1. MgHfRhGa [F-43m, no. 216]: PBEsol optical constant n at 193 nm 1.140, extinction coefficient at 193 nm 2.094